DFT results

unfunctionalized GaN(10-10), ordered monolayer of the thiol C12H10S (R-SH → RS* + H*, R = biphenyl-4-yl, H* on a surface anion), surface density 4.06 molecules per nm², 2 in each cell; BEEF-vdW on rev-vdW-DF2 geometries (remark: this kind of calculation missed its lab check; such changes were mostly too negative); work function change upon coating (vacuum level shift, no band bending) -0.53 eV